First-principles data

## reaction (CH3)2NNH2* → N(CH3)2* + NH2* on Ir(111) precovered with 2.5 Me-amd per nm², 1.61 nm² cell, Me-amd: N,N'-dimethylacetamidinate
harmonic transition-state theory on rev-vdW-DF2 results
remark: this method missed its lab check on clean surfaces' barriers; any barrier to entering the layer is left out; may be too fast, as any rise to the separated fragments isn't counted
log10 of the reaction probability per collision from the gas (300 °C, if the layer doesn't block it): 0.0

## reaction Rh(acac)(cod)* → Rh(CH3C(O)CHC(CH2)O)(cod)* + H* on Rh(111) precovered with 4.5 C2H5 per nm², 1.57 nm² cell, acac: acetylacetonate, cod: 1,5-cyclooctadiene
harmonic transition-state theory on RPBE//rev-vdW-DF2 results
remark: may be too fast, as any rise to the separated fragments isn't counted
log10 of the reaction probability per collision from the gas (300 °C, if the layer doesn't block it): -32.5

## Si3H8* → SiH3SiHSiH3* + H* on F-precovered, Si-terminated tetragonal MoSi2(112) (14.5 F/nm²), surface cell area 1.24 nm²
harmonic transition-state theory on rev-vdW-DF2 results
remark: this method missed its lab check on clean surfaces' barriers; the layer has a lower arrangement that the search missed; the surface itself rearranges; counts from the reactant's rearranged layer; may include a further rebuilding of the surface
log10 of the reaction probability per collision from the gas (300 °C, if the layer doesn't block it): -11.1

## reaction Ru(tmm)(CO)3* → Ru(tmm)(CO)2* + CO* on Ru(10-15) precovered with 8.9 O per nm², 1.69 nm² cell, tmm: trimethylenemethane
harmonic transition-state theory on RPBE//rev-vdW-DF2 results
remark: the layer has a lower arrangement that the search missed; the barrier may be far too high, as the path may not begin at the reactant's lowest pose; the layer rearranges into a higher form than its reference, and a lower one may exist; the search may have missed a lower arrangement of the layer; may be too fast, as any rise to the separated fragments isn't counted
log10 of the reaction probability per collision from the gas (300 °C, if the layer doesn't block it): -10.6

## the reaction IrCl(CO)3* → IrCl(CO)2* + CO* on Si-terminated IrSi(011) (axes b < a < c) precovered with 19.1 Ir per nm², 1.57 nm² cell
harmonic transition-state theory on RPBE//rev-vdW-DF2 results
remark: may be too fast, as any rise to the separated fragments isn't counted
log10 of the reaction probability per collision from the gas (300 °C): 0.0

## the reaction Rh(CH2CHCH2)(CO)2* → Rh(CO)2* + CH2CHCH2* on Al/Rh-terminated RhAl(110) precovered with 4.0 C2H5 per nm², 1.01 nm² cell
harmonic transition-state theory on rev-vdW-DF2 results
remark: this method missed its lab check on clean surfaces' barriers; DFT didn't follow the whole path; may be too fast, as any rise to the separated fragments isn't counted
log10 of the reaction probability per collision from the gas (300 °C, if the layer doesn't block it): 0.0

## SiCl4* scission to SiCl3* + Cl* on Si-terminated RhSi (011) (MnP structure type, axis convention b < a < c) precovered by 20.2 Rh nm⁻², surface cell area 1.58 nm²
harmonic transition-state theory on RPBE//rev-vdW-DF2 results
remark: the saddle is mainly another motion than the bond's breaking; may be too fast, as any rise to the separated fragments isn't counted
log10 of the reaction probability per collision from the gas (300 °C): -9.6

## the reaction SiH2Cl2* → SiHCl2* + H* on Si-terminated CoSi2(111) precovered with 2.7 Me-amd per nm², 1.49 nm² cell, Me-amd: N,N'-dimethylacetamidinate
harmonic transition-state theory on rev-vdW-DF2 results
remark: this method missed its lab check on clean surfaces' barriers; the layer has a lower arrangement that the search missed; any barrier to entering the layer is left out
log10 of the reaction probability per collision from the gas (300 °C, if the layer doesn't block it): 0.0

## the reaction AlH2(acac)* → AlH2* + acac* on Co(0001), acac: acetylacetonate
harmonic transition-state theory on RPBE//rev-vdW-DF2 results
remark: the path may rise further; only an estimate, as no saddle converged; a reactant or product has no intact minimum
log10 of the reaction probability per collision from the gas (300 °C): -17.5

## the reaction BH3* → BH2* + H* on Mo(321) precovered with 7.2 Cl per nm², 1.11 nm² cell
harmonic transition-state theory on optB88-vdW//rev-vdW-DF2 results
remark: the same calculation in rev-vdW-DF2 missed its lab check on clean surfaces' barriers; the layer rearranges into a higher form than its reference, and a lower one may exist; any barrier to entering the layer is left out
log10 of the reaction probability per collision from the gas (300 °C, if the layer doesn't block it): 0.0

## reaction Ti(N(CH3)2)4* → Ti(CH3NCH2)(N(CH3)2)3* + H* on Si-terminated C54-TiSi2(111) precovered with 8.8 Cl per nm², surface cell area 1.82 nm²
harmonic transition-state theory on rev-vdW-DF2 results
remark: this method missed its lab check on clean surfaces' barriers; the layer has a lower arrangement that the search missed; the surface itself rearranges; the layer rearranges into a higher form than its reference, and a lower one may exist; may include a further rebuilding of the surface; may be too fast, as any rise to the separated fragments isn't counted
log10 of the reaction probability per collision from the gas (300 °C, if the layer doesn't block it): -16.9

## reaction AlH3(N(CH3)3)* → AlH2(N(CH3)3)* + H* on Al-terminated RuAl(100) precovered with 5.6 Cl per nm², surface cell area 1.07 nm²
harmonic transition-state theory on RPBE//rev-vdW-DF2 results
remark: the search may have missed a lower arrangement of the layer; any barrier to entering the layer is left out; may be too fast, as any rise to the separated fragments isn't counted
log10 of the reaction probability per collision from the gas (300 °C, if the layer doesn't block it): 0.0

## the reaction Al(N(CH3)2)3* → Al(N(CH3)2)2* + N(CH3)2* on Al/Ni-terminated NiAl(110) precovered with 8.5 CO per nm², 1.64 nm² cell
harmonic transition-state theory on rev-vdW-DF2 results
remark: this method missed its lab check on clean surfaces' barriers; the surface itself rearranges; any barrier to entering the layer is left out; may be too fast, as any rise to the separated fragments isn't counted
log10 of the reaction probability per collision from the gas (300 °C, if the layer doesn't block it): -9.4

## reaction NiCp(NO)* → Ni(Cp)* + NO* on Ni-terminated δ-Ni2Si(100) (axes b < a < c) precovered with 2.9 N(CH3)2 per nm², surface cell area 1.05 nm²
harmonic transition-state theory on optB88-vdW//rev-vdW-DF2 results
remark: the same calculation in rev-vdW-DF2 missed its lab check on clean surfaces' barriers; the barrier may be too high, as the path starts above the reactants' lowest state; the layer rearranges into a higher form than its reference, and a lower one may exist; may be too fast, as any rise to the separated fragments isn't counted
log10 of the reaction probability per collision from the gas (300 °C, if the layer doesn't block it): 0.0

## Si2H6* → SiH3SiH2* + H* on Br-precovered, Si-terminated NbSi2(10-12) (6.5 Br/nm²), surface cell area 1.53 nm²
harmonic transition-state theory on optB88-vdW//rev-vdW-DF2 results
remark: the same calculation in rev-vdW-DF2 missed its lab check on clean surfaces' barriers; the saddle has no imaginary mode on a rigid slab; the surface itself rearranges; any barrier to entering the layer is left out; DFT didn't follow the whole path
log10 of the reaction probability per collision from the gas (300 °C, if the layer doesn't block it): -7.9

## AlH(CH3)2* → Al(CH3)2* + H* on Br-precovered, Al-terminated Al3Ta(110) (7.2 Br/nm²), surface cell area 1.4 nm²
harmonic transition-state theory on rev-vdW-DF2 results
remark: this method missed its lab check on clean surfaces' barriers; the layer has a lower arrangement that the search missed; the barrier may be too high, as the path starts above the reactants' lowest state; the saddle has no imaginary mode on a rigid slab; the surface itself rearranges; counts from the reactant's rearranged layer; the top may be too high, as its layer is in a higher form than the reactant's; may include a further rebuilding of the surface; any barrier to entering the layer is left out
log10 of the reaction probability per collision from the gas (300 °C, if the layer doesn't block it): -5.8

## reaction Si2H6* → 2 SiH3* on Si-terminated tetragonal WSi2(112) precovered with 9.6 CO per nm², surface cell area 1.24 nm²
harmonic transition-state theory on r2SCAN+rVV10//rev-vdW-DF2 results
remark: the same calculation in rev-vdW-DF2 missed its lab check on clean surfaces' barriers; the layer has a lower arrangement that the search missed; the saddle has no imaginary mode on a rigid slab; the surface itself rearranges; counts from the reactant's rearranged layer; the top may be too high, as its layer is in a higher form than the reactant's; the search may have missed a lower arrangement of the layer; may include a further rebuilding of the surface; the layer is metastable; DFT didn't follow the whole path
log10 of the reaction probability per collision from the gas (300 °C, if the layer doesn't block it): -18.3

## SiH3CH3* → SiH2CH3* + H* on CoSi(100) (Co/Si-terminated) with 3.2 nm⁻² of preadsorbed N,N'-dimethylacetamidinate, 1.56 nm² cell, Me-amd: N,N'-dimethylacetamidinate
harmonic transition-state theory on r2SCAN+rVV10//rev-vdW-DF2 results
remark: the same calculation in rev-vdW-DF2 missed its lab check on clean surfaces' barriers; the layer has a lower arrangement that the search missed; the slab's lower magnetic state isn't used
log10 of the reaction probability per collision from the gas (300 °C, if the layer doesn't block it): -3.6

## SiH3N(CH3)2* → SiH2N(CH3)2* + H* on the Si-terminated TaSi2(10-12) surface with 7.9 CH3O/nm² preadsorbed, surface cell area 1.53 nm²
harmonic transition-state theory on rev-vdW-DF2 results
remark: this method missed its lab check on clean surfaces' barriers; the layer has a lower arrangement that the search missed; the surface itself rearranges; counts from the reactant's rearranged layer; the top may be too high, as its layer is in a higher form than the reactant's; the search may have missed a lower arrangement of the layer; may include a further rebuilding of the surface; may be too fast, as any rise to the separated fragments isn't counted
log10 of the reaction probability per collision from the gas (300 °C, if the layer doesn't block it): -13.6

## the reaction Al(CH3)2Cl* → Al(CH3)2* + Cl* on Al-terminated θ-CuAl2(001) precovered with 8.2 Cl per nm², 1.46 nm² cell
harmonic transition-state theory on RPBE//rev-vdW-DF2 results
remark: the surface itself rearranges; the layer rearranges into a higher form than its reference, and a lower one may exist; only an estimate, as no saddle converged; may be too fast, as any rise to the separated fragments isn't counted
log10 of the reaction probability per collision from the gas (300 °C, if the layer doesn't block it): -32.5

## the reaction Al(CH3)2Cl* → Al(CH3)2* + Cl* on Al-terminated Al3Ti(110) precovered with 3.6 N(CH3)2 per nm², 1.4 nm² cell
harmonic transition-state theory on optB88-vdW//rev-vdW-DF2 results
remark: the same calculation in rev-vdW-DF2 missed its lab check on clean surfaces' barriers; the layer rearranges into a higher form than its reference, and a lower one may exist; any barrier to entering the layer is left out; may be too fast, as any rise to the separated fragments isn't counted
log10 of the reaction probability per collision from the gas (300 °C, if the layer doesn't block it): -3.9

## reaction AlH3(N(CH3)3)* → AlH2(N(CH3)3)* + H* on Al/Sc-terminated Al3Sc(111) precovered with 2.5 (MeCp) per nm², surface cell area 2.03 nm²
harmonic transition-state theory on RPBE//rev-vdW-DF2 results
remark: the surface itself rearranges; may include a further rebuilding of the surface; may be too fast, as any rise to the separated fragments isn't counted
log10 of the reaction probability per collision from the gas (300 °C, if the layer doesn't block it): -13.8

## reaction Si2Cl6* → 2 SiCl3* on Si-terminated PtSi(011) (axes b < a < c) precovered with 3.8 CH2CHCH2 per nm², surface cell area 1.58 nm²
harmonic transition-state theory on RPBE//rev-vdW-DF2 results
remark: the barrier may be too low, as DFT didn't follow the whole path; DFT didn't follow the whole path; may be too fast, as any rise to the separated fragments isn't counted
log10 of the reaction probability per collision from the gas (300 °C, if the layer doesn't block it): -23.4

## reaction Ni(CH2CHCH2)(Cp)* → Ni(cyclo[CCHCHCHCH])(CH2CHCH2)* + H* on Ni/Si-terminated NiSi(111) precovered with 3.5 CH3 per nm², surface cell area 1.16 nm²
harmonic transition-state theory on rev-vdW-DF2 results
remark: this method missed its lab check on clean surfaces' barriers; the barrier may be far too high, as the path may not begin at the reactant's lowest pose; the layer rearranges into a higher form than its reference, and a lower one may exist; may be too fast, as any rise to the separated fragments isn't counted
log10 of the reaction probability per collision from the gas (300 °C, if the layer doesn't block it): -5.2